DFT-LDA gives MgPbBi2 (P4/mmm) (+1.2% biaxial strain parallel to (001)) an electronic density of states near the Fermi level (within about 0.2 eV) of 0.482 states/eV per atom, a Fermi-surface average of vF of 9.359 10⁵ m/s and a ⟨σ∥⟩ (tension positive) of 0.634 GPa.

r2SCAN meta-GGA predicts that delta-TiH2 has an electronic density of states near the Fermi level (within about 0.2 eV) of 0.549 states/eV per atom and a Fermi-surface average of vF of 1.989 10⁵ m/s.

rev-vdW-DF2 predicts that Hf2VTiSi4 (Pm) (cell parameters taken from Hf2ZrTiSi4) has an electronic density of states near the Fermi level (within about 0.2 eV) of 0.524 states/eV per atom.

GGA-PBEsol gives NbCrN2 (Pmm2) (ε_[001] = -1.2%, uniaxial) an electronic density of states near the Fermi level (within about 0.2 eV) of 0.443 states/eV per atom, a Fermi-surface average of vF of 2.786 10⁵ m/s, an E_strain of 2.459 meV per atom and a uniaxial normal stress (compression negative) of -7.073 GPa.